First-principles data

[hybrid DFT (HSE06)] tetragonal KRb3Li4Te4 in I4mm, tetragonal (remark: doubtful): hole mass (harmonic mean over directions) = 0.792 m_e